r2SCAN meta-GGA predicts that the 193Ir Mössbauer parameters of Ir2Ni8Ge (space group C2/m) has a quadrupole splitting (QS) at the Ir site of 0.50 mm/s, a Vzz(Ir) of 2.97 ×10²¹ V/m² and a quadrupole asymmetry parameter for iridium of 0.79. r2SCAN meta-GGA gives the 193Ir Mössbauer parameters of Zn6PdIr (space group Pmm2) a quadrupole splitting (QS) at the Ir site of -0.93 mm/s, a Vzz(Ir) of -5.45 ×10²¹ V/m² and a quadrupole asymmetry parameter for iridium of 0.80. r2SCAN meta-GGA predicts that the 197Au Mössbauer spectrum of Ba3AuSn3 (space group C2/m) has a quadrupole splitting (QS) at the Au site of 4.10 mm/s, a Vzz(Au) of 38.5 ×10²¹ V/m² and a quadrupole asymmetry parameter for gold of 0.13. r2SCAN meta-GGA predicts that the 193Ir Mössbauer parameters of Zn5IrMg6 (space group P2/m) has a quadrupole splitting (QS) at the Ir site of -1.13 mm/s, a Vzz(Ir) of -7.04 ×10²¹ V/m² and a quadrupole asymmetry parameter for iridium of 0.50. r²SCAN+rVV10 predicts that the 197Au Mössbauer parameters of AuAgCl4 (space group C2/c) has a quadrupole splitting (QS) at the Au site of -0.20 mm/s, a Vzz(Au) of -1.80 ×10²¹ V/m² and a quadrupole asymmetry parameter for gold of 0.67. r2SCAN meta-GGA predicts that the 193Ir Mössbauer parameters of Al8Ir2Mo (space group Immm) has a quadrupole splitting (QS) at the Ir site of 2.73 mm/s, a Vzz(Ir) of 15.3 ×10²¹ V/m² and a quadrupole asymmetry parameter for iridium of 0.99. r2SCAN meta-GGA predicts that the 193Ir Mössbauer spectrum of ScMgIr2 (space group P4/mmm) has a quadrupole splitting (QS) at the Ir site of -0.04 mm/s. r2SCAN meta-GGA gives the 197Au Mössbauer parameters of Sn3AuCu4La2 (space group P-4m2) a quadrupole splitting (QS) at the Au site of 2.10 mm/s, a Vzz(Au) of 19.8 ×10²¹ V/m² and a quadrupole asymmetry parameter for gold of 0.00. r2SCAN meta-GGA predicts that the 197Au Mössbauer parameters of AuSc4GeC (space group Cmcm) has a quadrupole splitting (QS) at the Au site of 5.12 mm/s, a Vzz(Au) of 48.1 ×10²¹ V/m² and a quadrupole asymmetry parameter for gold of 0.14. r²SCAN+rVV10 predicts that the 197Au Mössbauer parameters of AuCsS3 (space group C2/c) has a quadrupole splitting (QS) at the Au site of -5.96 mm/s, a Vzz(Au) of -56.0 ×10²¹ V/m² and a quadrupole asymmetry parameter for gold of 0.15. r2SCAN meta-GGA gives the 197Au Mössbauer parameters of InAu6Sr2 (space group P-3m1) a quadrupole splitting (QS) at the Au site of -1.06 mm/s, a Vzz(Au) of -9.76 ×10²¹ V/m² and a quadrupole asymmetry parameter for gold of 0.37. r2SCAN meta-GGA gives the 197Au Mössbauer parameters of AuYb2 (space group Pnma) a quadrupole splitting (QS) at the Au site of -0.91 mm/s, a Vzz(Au) of -8.36 ×10²¹ V/m² and a quadrupole asymmetry parameter for gold of 0.39. r2SCAN meta-GGA predicts that the 197Au Mössbauer parameters of Au2Pd7La3 (space group R-3m) has a quadrupole splitting (QS) at the Au site of -2.97 mm/s, a Vzz(Au) of -28.0 ×10²¹ V/m² and a quadrupole asymmetry parameter for gold of 0.00. r2SCAN meta-GGA predicts that the 193Ir Mössbauer parameters of TlIrS2O8 (space group P-3) has a quadrupole splitting (QS) at the Ir site of -0.63 mm/s, a Vzz(Ir) of -4.07 ×10²¹ V/m² and a quadrupole asymmetry parameter for iridium of 0.00. r2SCAN meta-GGA gives the 193Ir Mössbauer parameters of IrRh2V (space group Ama2) a quadrupole splitting (QS) at the Ir site of -1.41 mm/s, a Vzz(Ir) of -8.71 ×10²¹ V/m² and a quadrupole asymmetry parameter for iridium of 0.56. r2SCAN meta-GGA predicts that the 193Ir Mössbauer parameters of PtIrRh14 (space group Amm2) has a quadrupole splitting (QS) at the Ir site of -0.16 mm/s, a Vzz(Ir) of -0.92 ×10²¹ V/m² and a quadrupole asymmetry parameter for iridium of 0.82. r2SCAN meta-GGA gives the 193Ir Mössbauer parameters of Ir2MgLaGe2 (space group P-3m1) a quadrupole splitting (QS) at the Ir site of 3.28 mm/s, a Vzz(Ir) of 21.3 ×10²¹ V/m² and a quadrupole asymmetry parameter for iridium of 0.00. r²SCAN+rVV10 predicts that the 197Au Mössbauer parameters of Bi4AuRh3Sr2 (space group P-4m2) has a quadrupole splitting (QS) at the Au site of 0.40 mm/s, a Vzz(Au) of 3.75 ×10²¹ V/m² and a quadrupole asymmetry parameter for gold of 0.00. r2SCAN meta-GGA gives the 193Ir Mössbauer parameters of GaIrV (space group Cmcm) a quadrupole splitting (QS) at the Ir site of -0.81 mm/s, a Vzz(Ir) of -5.06 ×10²¹ V/m² and a quadrupole asymmetry parameter for iridium of 0.49. r2SCAN meta-GGA gives the 193Ir Mössbauer parameters of PtIr3B3 (space group R-3) a quadrupole splitting (QS) at the Ir site of 2.18 mm/s, a Vzz(Ir) of 13.3 ×10²¹ V/m² and a quadrupole asymmetry parameter for iridium of 0.61. r2SCAN meta-GGA gives the 197Au Mössbauer parameters of AuPtPd2Mg4 (space group R-3m) a quadrupole splitting (QS) at the Au site of 0.13 mm/s, a Vzz(Au) of 1.20 ×10²¹ V/m² and a quadrupole asymmetry parameter for gold of 0.00. r2SCAN meta-GGA predicts that the 193Ir Mössbauer spectrum of Ca2Ir2Al (space group C2/c) has a quadrupole splitting (QS) at the Ir site of -5.14 mm/s, a Vzz(Ir) of -33.0 ×10²¹ V/m² and a quadrupole asymmetry parameter for iridium of 0.24. r2SCAN meta-GGA gives the 193Ir Mössbauer spectrum of Zr6IrGa2 (space group P-62m) a quadrupole splitting (QS) at the Ir site of 7.18 mm/s, a Vzz(Ir) of 46.6 ×10²¹ V/m² and a quadrupole asymmetry parameter for iridium of 0.00. r2SCAN meta-GGA predicts that the 193Ir Mössbauer parameters of ZnIr2RuMg2Y3 (space group Amm2) has a quadrupole splitting (QS) at the Ir site of 2.30 mm/s, a Vzz(Ir) of 14.0 ×10²¹ V/m² and a quadrupole asymmetry parameter for iridium of 0.63. r2SCAN meta-GGA gives the 197Au Mössbauer parameters of Zn2Au2Pt (space group Cmmm) a quadrupole splitting (QS) at the Au site of -1.22 mm/s, a Vzz(Au) of -10.5 ×10²¹ V/m² and a quadrupole asymmetry parameter for gold of 0.77. r2SCAN meta-GGA gives the 193Ir Mössbauer parameters of IrNiTa (space group P63/mmc) a quadrupole splitting (QS) at the Ir site of -3.89 mm/s, a Vzz(Ir) of -25.2 ×10²¹ V/m² and a quadrupole asymmetry parameter for iridium of 0.00. r2SCAN meta-GGA gives the 193Ir Mössbauer spectrum of Rb2LiIrH6 (space group P-3m1) a quadrupole splitting (QS) at the Ir site of 0.03 mm/s, a Vzz(Ir) of 0.168 ×10²¹ V/m² and a quadrupole asymmetry parameter for iridium of 0.00. r2SCAN meta-GGA gives the 197Au Mössbauer parameters of Zn2AuPd2Sc (space group P-3m1) a quadrupole splitting (QS) at the Au site of 1.57 mm/s, a Vzz(Au) of 14.8 ×10²¹ V/m² and a quadrupole asymmetry parameter for gold of 0.00. r2SCAN meta-GGA gives the 193Ir Mössbauer parameters of Ir4Cu3CaO12 (space group Im-3) a quadrupole splitting (QS) at the Ir site of 1.38 mm/s, a Vzz(Ir) of 8.97 ×10²¹ V/m² and a quadrupole asymmetry parameter for iridium of 0.00. r2SCAN meta-GGA gives the 197Au Mössbauer parameters of AuAg4Pt (space group P4/mmm) a quadrupole splitting (QS) at the Au site of 0.65 mm/s, a Vzz(Au) of 6.12 ×10²¹ V/m² and a quadrupole asymmetry parameter for gold of 0.00. r2SCAN meta-GGA predicts that the 193Ir Mössbauer parameters of IrCo3Y2P4 (space group P-4m2) has a quadrupole splitting (QS) at the Ir site of -1.78 mm/s, a Vzz(Ir) of -11.5 ×10²¹ V/m² and a quadrupole asymmetry parameter for iridium of 0.07. r2SCAN meta-GGA gives the 197Au Mössbauer spectrum of CaFeAuP (space group P4/nmm) a quadrupole splitting (QS) at the Au site of 4.78 mm/s, a Vzz(Au) of 45.0 ×10²¹ V/m² and a quadrupole asymmetry parameter for gold of 0.07.